Simulation summary

With DFT-r2SCAN, we obtain for Al1 Ir1 Mn1 Ta1 (F$\bar{4}$3m, cubic) (+0.75% uniaxial strain along [111]) a computed minimum vertical band gap of 0.679 eV.